## HCHO on hydroxylated α-cristobalite SiO₂(101) with 4.9 Q3 silanols per nm², 0.61 intact molecules per nm²
r2SCAN+rVV10 results
remark: at best metastable, as a reacted form is lower in r2SCAN+rVV10
deformation energy of the surface: 0.23 eV
adsorbate deformation energy: 0.01 eV
adsorbate-slab interaction energy, excluding deformation energies: -0.82 eV
non-local van der Waals contribution to the adsorption energy: -0.11 eV
ΔE_ZPE on adsorption: 0.08 eV
largest harmonic wavenumber of the adsorbed species: 3034 cm^-1

## Ta(NtBu)(NEt2)3 adsorbed on bare α-Al2O3(0001), 0.73 intact molecules per nm²
r2SCAN+rVV10 results
remark: partly dissociated, with a bond stretched by over 18%
deformation energy of the surface: 1.65 eV
adsorbate deformation energy: 4.15 eV
adsorbate-slab interaction energy, excluding deformation energies: -9.69 eV
non-local van der Waals contribution to the adsorption energy: -1.41 eV

## acetic acid adsorbed on chlorinated rutile TiO2(110), with 2.6 terminal Cl and 2.6 bridging Cl per nm², 0.87 intact molecules per nm²
r2SCAN+rVV10 results
deformation energy of the surface: 0.51 eV
adsorbate deformation energy: 0.34 eV
adsorbate-slab interaction energy, excluding deformation energies: -2.58 eV
non-local van der Waals contribution to the adsorption energy: -0.40 eV

## SiMe3(NHSiMe3) adsorbed on Si(100)-(2×1), with one NH2 and one H on each dimer, and every NH2 on the same side of the row, 0.85 intact molecules per nm²
r2SCAN+rVV10 results
deformation energy of the surface: 0.04 eV
adsorbate deformation energy: 0.03 eV
adsorbate-slab interaction energy, excluding deformation energies: -0.70 eV
non-local van der Waals contribution to the adsorption energy: -0.40 eV

## TaCl5 adsorbed on bare monoclinic HfO2(-111), coverage 0.76 per nm², intact
r2SCAN+rVV10 results
deformation energy of the surface: 1.55 eV
adsorbate deformation energy: 1.63 eV
adsorbate-slab interaction energy, excluding deformation energies: -6.68 eV
non-local van der Waals contribution to the adsorption energy: -0.68 eV
ΔE_ZPE on adsorption: 0.02 eV
largest harmonic wavenumber of the adsorbed species: 378 cm^-1

## NH3 adsorbed on β-Si3N4(0001) with 6.0 Cl and 6.0 NH per nm², coverage 0.67 per nm², intact
r2SCAN+rVV10 results
deformation energy of the surface: 0.01 eV
adsorbate deformation energy: 0.00 eV
adsorbate-slab interaction energy, excluding deformation energies: -0.20 eV
non-local van der Waals contribution to the adsorption energy: -0.09 eV
ΔE_ZPE on adsorption: 0.04 eV
largest harmonic wavenumber of the adsorbed species: 3578 cm^-1